According to PBE, Sc at the Sn position in barium lead tin oxide (BaPbSn2O6) (I-42m, #121) (1 in 6) (remark: doubtful: the moment doesn't fit the electron count, so bands are partly filled on this k-mesh) has a net spin moment of the cell of 0.812 μB and a largest spin moment on one atom of 0.045 μB.
At the PBEsol level, Ge at the P position in Al1 P1 S4 (I-4, #82) (12.5% Ge) (remark: doubtful) shows a net spin moment of the cell of 0.497 μB and a largest spin moment on one atom of 0.046 μB.
According to r2SCAN, Eu at the Lu position (site 2 of 2) in lutetium niobium vanadium oxide (Lu2NbVO8) (I-4, #82) (1 in 4) has a net spin moment of the cell of 6 μB and a largest spin moment on one atom of 5.941 μB.
At the LDA level, neutral S on the W site (site 2 of 4) in ordered WS1.25Te0.75 (Pm, #6) (24-atom cell) shows a net spin moment of the cell of 0.000 μB and a largest spin moment on one atom of 0.000 μB.